r2SCAN meta-GGA predicts that C on O's site next to interstitial H in monoclinic HfO2 [P21/c] (on the O site with 3 Hf neighbours at a mean 2.08 Å, net spin 0 μB at charge +3 and 1 μB at charge +2, in a metastable form at charge +2) (remark: it has rearranged away from the named sites; one charge is never the lowest (negative U); the host also self-traps holes; such energies were too low in their lab check) has a vertical transition energy for radiative hole capture, initial charge state +2 of 2.66 eV.